{"compound": "MgO₆WZn₂", "space_group": "R3", "method": "hybrid DFT (HSE06)", "theoretical band gap [eV]": 4.18}
{"compound": "AsBa₃Bi", "space_group": "P2₁/c", "method": "hybrid DFT (HSE06)", "theoretical least direct gap [eV]": 1.02, "theoretical band gap with spin-orbit coupling [eV]": 0.84}
{"compound": "Au₂CW₂(0001) slab", "space_group": "R-3m", "method": "DFT (r2SCAN)", "surface energy [J/m2]": 1.21}
{"compound": "O₁₀S₂Sr₆Zr₃", "space_group": "P2₁/c", "method": "DFT (r2SCAN)", "density [g/cm³]": 4.79, "energy above competing phases [meV/atom]": 19, "cohesive energy [eV/atom]": 6.26}
{"compound": "SrCa2O3", "space_group": "I4/mmm", "method": "DFT (r2SCAN)", "shear modulus [GPa]": 71, "Young's modulus [GPa]": 175}
{"compound": "O₄ReSr", "space_group": "Cmcm", "method": "DFT (r2SCAN)", "remark": "the magnetic order is undecided", "net magnetic moment [μB/atom]": 0.03}
{"compound": "GeSe", "space_group": "Cmcm", "method": "r²SCAN+rVV10", "theoretical band gap [eV]": 0.00, "measured": "GeSe (orthorhombic, Pnma): band gap = 1.16 eV"}
{"compound": "B₂FeRh₅Sm₂", "space_group": "P4/mbm", "method": "DFT (r2SCAN)", "density [g/cm³]": 10.22, "energy above competing phases [meV/atom]": 75, "states at Fermi level [per eV per atom]": 0.42}